r2SCAN+rVV10 predicts that cubic RhZnSb (Fm-3m, no. 225) has a volume per atom of 18.2 Å³ per atom.

r²SCAN gives trigonal Zr12Co4As13 (P-3m1, no. 164) (remark: the magnetic order is undecided) a maximum local magnetic moment of 0.62 Bohr magnetons, a magnetization of 0.03 T, an absolute value of the spin polarization at E_F of 32 % and an energy by which FM order is favored over the best competing order of -1 meV per magnetic atom.